DFT results

crystal	space group	system	functional	remark	only stable charge [e]
diamond cubic silicon	Fd3̄m	defect pair of H at an interstitial site and F at an interstitial site	HSE06	shallow levels aren't counted	0